O vacancy with 2 added H atoms near the amorphous Al2O3/amorphous InGaZn4O7 interface, 2.2 Å into the amorphous InGaZn4O7 from interface 1 by HSE06 (remark: one site in one model; the glass itself may hold the carrier; the passivant doesn't stay bonded at the defect; includes a wider rearrangement of the stack; this method missed its lab check) → E(+4/+2) − E_V, with E_V of amorphous InGaZn4O7 1.75 eV